DFT results

LAK on r2SCAN geometries gives a hydroxyl's O at an O vacancy holding two H (charge +2) in a-In–Ga–Zn–O with cation ratio In:Ga:Zn = 3:2:1 (remark: such values missed their lab check; a learned potential made the glass) an average absolute ¹⁷O quadrupole coupling constant C_Q for 8 sites of 5.57 MHz, a smallest magnitude of C_Q = e²qQ/h for ¹⁷O among 8 sites of 3.43 MHz, an unsigned ¹⁷O QCC (C_Q), max. over 8 sites of 7.79 MHz, a site-to-site variation in the absolute ¹⁷O quadrupole coupling constant C_Q (1σ, 8 sites) of 1.33 MHz, a ¹⁷O NMR quadrupolar coupling magnitude abs(C_Q), averaged over the 3 sites with 2 O–In and 1 O–Ga bonds each of 5.22 MHz and a ¹⁷O NMR quadrupolar coupling magnitude abs(C_Q), averaged over the 4 sites with 1 O–In and 1 O–Ga bonds each of 6.36 MHz.